Computed values

Task: estimate the PBEsol result for RbMgAuSe2 in P2/c, #13 (remark: doubtful: it relaxed to a cell whose proportions differ from the given one's by over 8%; without LO-TO splitting).
Answer: highest phonon wavenumber at q = 0 (without LO–TO splitting) 327 1/cm

Q: What does PBEsol give for K2Ag2ZrSe4 in C2/m, #12 (remark: without LO-TO splitting)?
A: The highest phonon wavenumber at q = 0 (without LO–TO splitting) is 203 1/cm.